Computed values

compound & symmetry & case & theory & result \\
\hline
ErPtO2 & R-3m & - & SevenNet-0 (machine-learned potential) & polycrystalline shear modulus in the Voigt-Reuss-Hill approximation 23.13 GPa; isotropic Young's modulus in the Voigt–Reuss–Hill (VRH) scheme 64.64 GPa; C11 124.0 GPa; C12 67.29 GPa; C13 94.55 GPa; C33 261.6 GPa \\
TiNbO4 & I-4m2 & sheared by +6.75% between the [100] and [001] axes & SCAN & electronic density of states near the Fermi level (within about 0.2 eV) 0.350 states/eV per atom; spin polarisation near the Fermi level 76.74 %; maximum site-projected spin moment 0.520 μB \\